Calculated properties

DFT-PBEsol gives Ni2Si (space group Pmmn, #59) a DOS near EF (about ±0.2 eV) of 0.413 states/eV per atom.